{"compound": "ZrHfC2", "space_group": "P4/mmm, #123", "system": "(110) surface plane, slab thickness = 11.6 Å", "method": "DFT (PBEsol)", "electron work function [eV]": 4.20}
{"compound": "AlCuNi", "space_group": "P3m1, #156", "system": "(11-20) surface plane, slab thickness = 4.0 Å", "method": "DFT (PBE)", "electron work function [eV]": 4.39}
{"compound": "ZrHf3N4", "space_group": "Imm2, #44", "system": "(100) surface plane, slab thickness = 7.9 Å", "method": "DFT (r2SCAN)", "electron work function [eV]": 4.09}
{"compound": "NiTiSi2", "space_group": "Pmn2_1, #31", "system": "(100) surface plane, slab thickness = 5.7 Å", "method": "DFT (PBE)", "electron work function [eV]": 4.42}
{"compound": "NbAs2", "space_group": "C2/m, #12", "system": "(100) surface plane, slab thickness = 12.3 Å", "method": "rSCAN", "electron work function [eV]": 4.88}
{"compound": "LaLuTe6", "system": "sheet", "method": "DFT (PBE)", "electron work function [eV]": 4.84}
{"compound": "rutile VO2", "space_group": "P4_2/mnm, #136", "system": "(100) surface plane, slab thickness = 11.5 Å", "experiment": "VO2 (P21/c): work function = 4.81 eV", "method": "DFT (PBE)", "electron work function [eV]": 5.78}
{"compound": "ZrCo2Si2", "space_group": "I4/mmm, #139", "system": "(100) surface plane, slab thickness = 5.6 Å", "method": "DFT (PBE)", "electron work function [eV]": 4.22}